Calculations on PtCu in Pm-3m with GGA-PBEsol yield a volume of 13 Å³/atom.